## Ga2BC2 [I4/mmm]
PBEsol results
N(E) within ~0.2 eV of EF: 0.151 states/eV per atom

## SiGe [P6₃/mmc, No. 194]
r2SCAN results
N(E) within ~0.2 eV of EF: 0.323 states/eV per atom
avg. Fermi velocity vF: 12.23 10⁵ m/s
energy relative to zinc blende: 439.5 meV per atom

## Zn₂SeTe [R-3m, No. 166]
PBEsol results
N(E) within ~0.2 eV of EF: 0.315 states/eV per atom
avg. Fermi velocity vF: 6.294 10⁵ m/s

## rock-salt hafnium nitride
PBE results
N(E) within ~0.2 eV of EF: 0.315 states/eV per atom
avg. Fermi velocity vF: 10.58 10⁵ m/s
polycrystalline shear modulus in the Voigt-Reuss-Hill approximation: 160.5 GPa
Young's modulus (Voigt–Reuss–Hill average): 402.0 GPa
elastic stiffness coefficient c11: 583.3 GPa
elastic stiffness coefficient c12: 113.8 GPa
experiment: shear modulus = 141 GPa (isotropic average), Young's modulus = 420 GPa (ceramic, 298 K, stoichiometric, porosity unknown), C11 = 679 GPa (rock salt), C12 = 119 GPa (rock salt)

## Cu2PdSn [P21/m], +1% biaxial strain in the (001) plane, other dimensions held
TPSS results
N(E) within ~0.2 eV of EF: 0.358 states/eV per atom

## Au₂In [P6₃/mmc, No. 194]
PBE results
N(E) within ~0.2 eV of EF: 0.281 states/eV per atom

## SbNbS₄ [P-6m2, No. 187]
LDA results
N(E) within ~0.2 eV of EF: 0.721 states/eV per atom
polycrystalline shear modulus in the Voigt-Reuss-Hill approximation: 16.56 GPa
Young's modulus (Voigt–Reuss–Hill average): 45.57 GPa
elastic stiffness coefficient c11: 154.9 GPa
elastic stiffness coefficient c12: 51.48 GPa
elastic stiffness coefficient c13: 29.14 GPa

## Mo [Fm-3m]
LDA (VWN) results
N(E) within ~0.2 eV of EF: 1.218 states/eV per atom
avg. Fermi velocity vF: 5.636 10⁵ m/s